Calculated properties

[r²SCAN] interstitial H near the interface of SiO2 on the polar faces of 4H-SiC (model 3), 2.3 Å into the 4H-SiC from interface 2, the C face, (000-1), of 4H-SiC against SiO2, bonded to 1 C at charge +1, bonded to 3 Si at charge -1 (remark: one site in one model; shallow levels aren't counted; its depth differs with its charge): favored charge state with the Fermi energy at the 4H-SiC VBM = 1 e, stable charge state at the CBM of 4H-SiC = -1 e